First-principles data

* Sc4PtZn2Ga in R-3m: DFT-r2SCAN (remark: metallic, and in good metals electrons carry most of the heat) Pugh ratio (K/G) 1.91, speed of longitudinal sound waves 5.04 km/s, shear sound velocity 2.80 km/s, Debye sound velocity v$_{D}$ 3.12 km/s, T$_{D}$ 353 K, minimal lattice thermal conductivity (k$_{min}$) 0.86 W m⁻¹ K⁻¹
* LiCmTiO4 in P4/nmm: DFT-r2SCAN effective mass of holes in the a–b plane 1.5 m0
* GdCo$_{9}$Si$_{4}$ in No. 140: DFT-r2SCAN bulk modulus K 199 GPa
* Ca$_{2}$LaAgS$_{4}$ in No. 10: DFT-r2SCAN electron effective mass 0.59 m0
* La2NiIr in Amm2: DFT-r2SCAN C$_{44}$ 20.1 GPa, C$_{55}$ 34.1 GPa, C$_{66}$ 16.3 GPa
* TaPt in No. 51: DFT-r2SCAN C$_{11}$ 471 GPa, C$_{12}$ 131 GPa, C$_{13}$ 177 GPa, C$_{22}$ 530 GPa, C$_{23}$ 147 GPa, C$_{33}$ 458 GPa
* Tl$_{4}$Mg$_{3}$SnF$_{12}$ in No. 229, 119Sn Mössbauer parameters: DFT-r2SCAN Sn isomer shift δ (vs. CaSnO$_{3}$ or SnO$_{2}$) 4.53 mm/s, quadrupolar splitting for Sn 0.00 mm/s
* NbMoRhIr in No. 47: DFT-r2SCAN bare plasma frequency ω$_{pl}$ 7.59 eV, root mean square (RMS) electron velocity on the Fermi surface 6.75 ×10⁵ m/s, ρ·λ 6.18 ×10⁻¹⁶ Ω m², lowest plasma frequency ω$_{p}$ 7.56 eV, largest principal plasma frequency 7.61 eV, ρλ product along the best axis 5.91 ×10⁻¹⁶ Ω m²
* Ni$_{6}$Ga$_{2}$N in No. 123: DFT-r2SCAN 2p orbital population per N atom (occupied states) 4.3, DOS-weighted average of E − E$_{F}$ over occupied N 2p states -7.27 eV
* La2Ni8As in Amm2: DFT-r2SCAN mean La Bader volume 19.6 Å³, mean Ni Bader volume 13.4 Å³, mean As Bader volume 17.7 Å³
* Cs$_{2}$PtAs in No. 38: r²SCAN+rVV10 Pt spin moment magnitude (with SOC) 0.20 μ_B
* K2AgCr2O8·2H2O in P-1: DFT-r2SCAN electron effective mass for density of states calculations 17 m0, conduction-band effective DOS at 300 K 1.8e+21 per cm³, E(next same-spin CB) − E(lowest CB) 1.55 eV, valence-band hole effective mass 50 m0, hole density-of-states effective mass 17 m0, N$_{V}$ (300 K) 1.7e+21 per cm³
* CaLa$_{5}$Ga$_{6}$ in No. 65: DFT-r2SCAN colour parameter L* 85, CIELAB a* (+ red, − green) -3, CIELAB b* 2, CIELAB chroma 4
* ScTaNi4Al2 in P4/mmm, tetragonal: DFT-r2SCAN ε$_{2}$^inter(3 eV) 13, ε$_{2}$^inter(5 eV) 12
* Na$_{2}$RuTeO$_{6}$ in No. 146: DFT-r2SCAN Ru spin moment magnitude (with SOC) 1.16 μ_B, net μ$_{spin}$ (SOC) 2.00 μB per formula unit
* Sc$_{4}$GaGeO in No. 63: DFT-r2SCAN average QTAIM charge of Sc 1.49 e, average QTAIM charge of Ga -2.22 e, average QTAIM charge of Ge -2.23 e, average QTAIM charge of O -1.52 e
* Fe3CuSb12 in R-3: DFT-r2SCAN enthalpy of formation 0.05 eV atom⁻¹
* Ca$_{6}$Zn$_{5}$Ga in No. 65: DFT-r2SCAN PDOS(E$_{F}$) of calcium 3d orbitals per eV per atom of Ca 0.58, PDOS(E$_{F}$) of zinc 3d orbitals per eV per atom of Zn 0.006, PDOS(E$_{F}$) of gallium 4s orbitals per eV per atom of Ga 0.034, PDOS(E$_{F}$) of gallium 4p orbitals per eV per atom of Ga 0.80
* Y$_{5}$AsTe$_{4}$ in No. 139: r²SCAN+rVV10 average QTAIM charge of Y 1.64 e, average QTAIM charge of As -2.05 e, average QTAIM charge of Te -1.54 e
* TiMoGe in No. 62: DFT-r2SCAN wavelength of the dip in R(λ) 450 nm, reflectivity at the bottom of the spectral dip 51 %
* Mn$_{4}$GaAlC$_{2}$ in No. 187: DFT-r2SCAN magnetic moment 0.00 μB per atom
* ordered SrTe$_{0.5}$S$_{0.5}$ in No. 194: r²SCAN+rVV10 G 28.2 GPa, Young's modulus 69.8 GPa, Poisson's ratio (μ) 0.24, density 4.34 g cm⁻³, modulus of hydrostatic compression 44.1 GPa, universal anisotropy 0.17
* Ag$_{2}$Au$_{4}$Zn in No. 65: DFT-r2SCAN reflectivity at 450 nm 57 %, reflectivity at 550 nm 81 %, reflectivity at 633 nm 89 %, reflectivity at 650 nm 90 %
* ZrSe2Cl12 in Fdd2: r²SCAN+rVV10 E(VB) − E(VB−1) 0.00 eV
* Ca$_{4}$Ag$_{3}$Zn in No. 25: DFT-r2SCAN unscreened Drude plasma frequency ħω_p 4.25 eV, unscreened plasma energy (minimum over polarisation directions) 3.77 eV, lowest-energy plasmon 10.05 eV, localized surface plasmon resonance quality factor −ε$_{1}$/ε$_{2}$ at 633 nm 1.0, solar energy absorption of an opaque layer 26 %, daylight transmittance of a 10 nm film 44 %
* Sc$_{4}$Rh$_{2}$In$_{5}$ in No. 10: DFT-r2SCAN 3d orbital population per Sc atom (occupied states) 1.8, DOS-weighted average of E − E$_{F}$ over occupied Sc 3d states -2.00 eV, 4d orbital population per Rh atom (occupied states) 8.4, DOS-weighted average of E − E$_{F}$ over occupied Rh 4d states -2.73 eV, 5s orbital population per In atom (occupied states) 1.2, DOS-weighted average of E − E$_{F}$ over occupied In 5s states -5.61 eV
* Rb$_{4}$B$_{9}$S$_{9}$ in No. 2: DFT-r2SCAN Pugh ratio (K/G) 2.32, speed of longitudinal sound waves 3.13 km/s, shear sound velocity 1.64 km/s, Debye sound velocity v$_{D}$ 1.83 km/s, T$_{D}$ 193 K, minimal lattice thermal conductivity (k$_{min}$) 0.45 W m⁻¹ K⁻¹
* SrLaCuSbO$_{6}$ in No. 7: DFT-r2SCAN electron effective mass 9.10 m0
* RbGeClF$_{2}$ in No. 11: r²SCAN+rVV10 EFG V$_{zz}$ (Rb) 2.59 ×10²¹ V/m², η of the EFG at Rb 0.24, unsigned quadrupole coupling constant (QCC) of Rb 8.35 MHz, Rb NQR frequency ν$_{NQR}$ (highest line) 4.21 MHz, EFG V$_{zz}$ (Ge) -17.4 ×10²¹ V/m², η of the EFG at Ge 0.27
* Mn$_{7}$Pd$_{9}$ in No. 139: DFT-r2SCAN nearest-neighbour Mn–Pd distance 2.66 angstrom
* Mg8Ag6Zn in R-3: DFT-r2SCAN ε$_{2}$^inter(0.5 eV) 69, ε$_{2}$^inter(0.75 eV) 25, ε$_{2}$^inter(1 eV) 14, ε$_{2}$^inter(1.25 eV) 20, ε$_{2}$^inter(1.5 eV) 15, ε$_{2}$^inter(2 eV) 9.8
* Ru$_{2}$PdGa$_{3}$ in No. 123: DFT-r2SCAN ρλ figure of merit along the worst transport axis 27.1 ×10⁻¹⁶ Ω m²